DFT results

amorphous InGaZnO4 (cooled at 3 K/ps), O atom (bonded to 2 In and 1 Ga; to 2 In and 2 Ga without the defect; 3.84 Å from the defect) at interstitial H (charge -1; as a hydroxyl; nearest metals Ga at 2.4 Å, Ga at 2.4 Å, Zn at 2.5 Å, In at 3.1 Å and In at 3.2 Å)
functional: r²SCAN
remark: such values missed their lab check; a learned potential made the glass; metals trap two of the electrons, and in HSE06 such forms are almost never as stable as charge +1; includes a lasting rearrangement of the glass
quadrupole coupling C_Q of ¹⁷O: -4.45 MHz
field-gradient asymmetry η: 0.77